Formula; Space group; Case; Method; Remark; Result
L12 Ni3Fe; -; (1 1 1) surface, 6.0 Å thin film; PW91; doubtful; spin polarisation near the Fermi level -52.22 %
W3MoTe8; Pm, no. 6; neutral Te vacancy (site 8 of 8), pure-element reservoirs, 24-atom supercell; PBE+D3(BJ); -; defect formation energy 2.5 eV
GaInO3; R-3, no. 148; (0001) surface, 18.8 Å thin film; DFT (PBEsol); -; ionization potential 6.2 eV
MgCu2ZrC2; P4/mmm; -; DFT (PBE); -; "lattice constant a 4.626 Å; lattice constant c 3.795 Å"